formula & space group & case & theory & remark & result & measured \\
\hline
trigonal V$_{2}$CoNi$_{2}$Si$_{4}$ & P3m1, #156 & - & PET-OMat-S (machine-learned potential) & - & Voigt–Reuss–Hill shear modulus 48.63 GPa; polycrystalline Young's modulus (Hill) 132.2 GPa; elastic stiffness coefficient c$_{11}$ 212.2 GPa; elastic stiffness coefficient c$_{12}$ 132.6 GPa; elastic stiffness coefficient c$_{13}$ 128.2 GPa; elastic stiffness coefficient c$_{33}$ 202.0 GPa & - \\
trigonal Ta$_{3}$Co$_{7}$RuAl & P3m1, #156 & - & r²SCAN & - & ρ$_{calc}$ 11.53 g/cm^3; avg. NN distance r$_{NN}$ 2.482 Å; cell parameter a 4.735 Å; c-axis length 8.036 Å; mean bond length between the Ru site and its 6 nearest neighbours 2.490 Å & - \\
PtNb2Se6 & C2/m & - & DFT-LDA & doubtful: it includes the strain energy of another functional's geometry & E$_{f}$ -0.7 eV/atom & - \\
monoclinic CsUO$_{3}$Br & P2$_{1}$/m, #11 & +1% axial strain in the [010] direction & r²SCAN & - & cell parameter a 7.789 Å; unit-cell edge length b 4.228 Å; c-axis length 9.236 Å; ρ$_{calc}$ 5.635 g/cm^3; avg. NN distance r$_{NN}$ 2.297 Å; smallest first-neighbour distance of bromine 3.092 Å & - \\
trigonal BaSn$_{2}$Te$_{3}$ & P-3m1, #164 & under uniaxial strain of +2.4% in the [0001] direction, other dimensions fixed & HSE & - & calculated smallest direct gap 1.037 eV; elastic strain energy 3.850 meV/atom; uniaxial stress (tension positive) 1.458 GPa & - \\
monoclinic AsSe & P2$_{1}$/c, #14 & +1% axial strain in the [010] direction & HSE06+D3(BJ) & - & calculated VBM–CBM gap 1.8 eV & unstrained AsSe (amorphous): optical gap 2.0 eV (approximate) \\
tetragonal La$_{3}$NiN$_{3}$ & P4/mmm, #123 & - & r²SCAN & - & ρ$_{calc}$ 6.992 g/cm^3; avg. NN distance r$_{NN}$ 2.247 Å; cell parameter a 3.752 Å; c-axis length 8.729 Å; mean bond length between the Ni site and its 2 nearest neighbours 1.858 Å & - \\
triclinic C$_{4}$H$_{12}$Br$_{6}$O$_{4}$Ta$_{2}$ & P-1, #2 & biaxially strained by -4.5% in the (001) plane, cell otherwise fixed & HSE06+D3 & - & avg. NN distance r$_{NN}$ 1.489 Å; smallest first-neighbour distance of tantalum 1.813 Å; first-shell Ta bond distance (max.) 1.813 Å & - \\
rhombohedral HfV$_{3}$O$_{6}$ & R-3, #148 & (0001)-plane biaxial strain: -2.4% & GGA-PBEsol & - & elastic strain energy 11.99 meV/atom; average in-plane stress (tensile positive) -6.660 GPa & - \\
orthorhombic CaHfN$_{2}$ & Imma, #74 & P-1-type ordering & HLE17 & - & DOS within ~0.4 eV of E$_{F}$ 0.081 states/eV per atom & - \\
orthorhombic ordered Zr$_{0.5}$Ti$_{2.5}$S$_{4}$ & Cmmm, #65 & -1.5% axial strain in the [001] direction & r²SCAN & - & volume 17 Å³ per atom & - \\
orthorhombic TaTiCo$_{6}$ & Pmm2, #25 & (001)-plane biaxial strain: +1% & r²SCAN & doubtful & DOS within ~0.2 eV of E$_{F}$ 0.777 states/eV per atom; near-E$_{F}$ spin polarization -48.44 %; maximum site-projected spin moment 1.624 μB; elastic strain energy 2.563 meV/atom; average in-plane stress (tensile positive) 3.411 GPa & - \\